## MgZn4S5 (R3m)
GGA-PBE results
heat of formation: -0.9 eV atom⁻¹